Computed values

PBEsol gives the (11-20) surface of Ti2Cr2CN3 (R-3m) (4.4 Å film) a work function of 4.13 eV.